In the lab, TiO2 (rutile, P42/mnm) shows a mean surface energy of 2.2 J/m² (surface enthalpy).
Task: estimate the PET-OMAD-S (machine-learned potential) result for baddeleyite-type TiO2(010) (7.3 Å thick).
Answer: surface energy γ 1.93 J m-2

Task: estimate the SevenNet-0 (machine-learned potential) result for matlockite PbFCl(100) (6.0 Å thick).
Answer: surface energy γ 0.30 J m-2

Q: What does r2SCAN meta-GGA give for the (110) surface of Sc2Ta2GaAs (F222) (11.4 Å film)?
A: The surface energy γ is 1.91 J m-2.

Task: estimate the DFT (PBE) result for the (11-20) facet of rhombohedral GaAl3Sb4 (gallium aluminum antimonide) (R3m) (11.0 Å thick).
Answer: surface energy γ 0.51 J m-2

Q: What does PBE+D3(BJ) give for the (010) facet of monoclinic InGa2AlP4 (indium gallium aluminum phosphide) (Cm) (4.0 Å thick) (remark: doubtful: it includes the strain energy of another functional's geometry)?
A: The surface energy γ is 0.80 J m-2.

Q: What does DFT (PBE) give for orthorhombic Ru-Co compound Ru3Co(100) (Imm2) (5.3 Å thick) (remark: doubtful: it includes the strain energy of another functional's geometry)?
A: The surface energy γ is 3.21 J m-2.

Q: What does DFT-LDA give for hexagonal Ag-In compound AgIn(11-20) (P-6m2) (7.9 Å thick)?
A: The surface energy γ is 0.73 J m-2.

Q: What does PET-MAD-S 1.6 (machine-learned potential) give for the (11-20) facet of trigonal InAlN2 (indium aluminum nitride) (P3m1) (8.3 Å thick)?
A: The surface energy γ is 1.49 J m-2.

Q: What does r2SCAN meta-GGA give for orthorhombic Pb5S4Se(100) (Immm) (8.6 Å thick) (remark: doubtful: it includes the strain energy of another functional's geometry)?
A: The surface energy γ is 0.31 J m-2.

Task: estimate the r2SCAN meta-GGA result for γ''-FeN(110) (10.5 Å thick) (remark: doubtful: it includes the strain energy of another functional's geometry).
Answer: surface energy γ 1.86 J m-2

Q: What does DFT (PBE) give for rhombohedral Rh-Co compound RhCo(11-20) (R-3m) (6.6 Å thick)?
A: The surface energy γ is 2.20 J m-2.

Q: What does PET-OMat-S+D3(BJ) (machine-learned potential) give for the (11-20) facet of rhombohedral Cs2O (cesium oxide) (R-3m) (6.4 Å thick)?
A: The surface energy γ is 0.28 J m-2.